Crystal & Space group & System & Functional & Magnetic ions' share of the states at the poorer edge of the gap by DMFT, taken as 0 if there is no gap or a wide band sets it [%] \\
\hline
YNiO3 & Pnma & double counting: following, bands: pbesol, kelvin: 600 & PBEsol+DMFT at 600 K & 9 \\